First-principles data

r²SCAN predicts that GaAl4As5 in I-4m2 has a crystal density of 4.011 g/cm^3, an average nearest-neighbor distance of 2.457 Å, an a-axis lattice constant of 4.017 Å, a unit-cell parameter c of 28.34 Å and a mean distance between the arsenic site and the 4 closest atoms of 2.458 Å.
r²SCAN predicts that TiIrHgAl in F-43m has a density of electronic states g(E) within roughly 0.2 eV on either side of the Fermi level of 0.473 states/eV per atom and an average electron speed at the Fermi level of 2.613 10⁵ m/s.
PET-OMAD-S (machine-learned potential) gives HgScAu2Si2 in P-6m2 (+1.5% equibiaxial strain in (0001)) a min. optical phonon freq. at Γ (imag. as negative) of 62.64 cm⁻¹.
optB88-vdW predicts that LaCuAl3 in I4mm has an E_form of -0.53 eV/atom.
r²SCAN+D3(BJ) predicts that Ca6HfS8 in Fm-3m has a relative permittivity ε_r (electronic contribution, averaged over directions) of 4.708, a directionally averaged long-wavelength refractive index of 2.170 and a birefringence (n_e − n_o) of 0.000.
HSE gives SrCu2O3 in Cmmm an E_form of -1.25 eV/atom.
PET-OMat-S (machine-learned potential) gives TaNb6VSe4 in I4mm (remark: doubtful: it includes the strain energy of another functional's geometry) an energy relative to the composition-weighted average of TaNb3Se2 and Nb3VSe2 in their P4mm forms of 3.853 meV/atom.
HSE06+BSE gives Cs2H6GeO6 in R-3 a binding energy E_b of the lowest-energy direct exciton of 0.846 eV and a n(589 nm) with excitonic effects of 1.739.